Calculated properties

Compound	Symmetry	Functional	Calculated minimum direct band gap [eV]
NaMg2InS4	#121	r2SCAN	3.22
MnFe2O4 (Mn ferrite)	#74	r2SCAN+U	0.67